Computed values

Within DFT (r2SCAN), Ir3Sb2Te6 [R-3] is found to have an enthalpy of formation of -0.30 eV per atom.
Within r2SCAN+rVV10, Hf4Se7S [P3m1] is found to have an enthalpy of formation of -1.58 eV per atom.
Within r2SCAN+rVV10, W18MoNS34 [P3m1, No. 156] is found to have an enthalpy of formation of -0.80 eV per atom.
Na2Mg2NiAl22Ti2O41 [C2/m, No. 12] was studied in DFT (r2SCAN), where its enthalpy of formation equals -3.16 eV per atom.
Within DFT (r2SCAN), Ti5N4 [I4/m, No. 87] is found to have an enthalpy of formation of -1.81 eV per atom.
RbCuThSeS2 [Cmcm] was studied in DFT (r2SCAN), where its enthalpy of formation equals -1.65 eV per atom.
AcPaC2 [R-3m, No. 166] was studied in r2SCAN+rVV10, where its enthalpy of formation equals -0.22 eV per atom.
Within r2SCAN+D4, Hf5Te2 [I4/mmm] is found to have an enthalpy of formation of -0.47 eV per atom.
Nb20Co3Pt6Si [Pm, No. 6] was studied in DFT (r2SCAN), where its enthalpy of formation equals -0.40 eV per atom.
Within DFT (r2SCAN), KBaAgSnTe4 [I222, No. 23] is found to have an enthalpy of formation of -0.90 eV per atom.
Within hybrid DFT (HSE06), CdZn(NH2)F3 [Cmc21] is found to have an enthalpy of formation of -1.49 eV per atom.
Na2BaBi3TcO13 [P-3, No. 147] was studied in vdW-DF-cx, where its enthalpy of formation equals -1.46 eV per atom.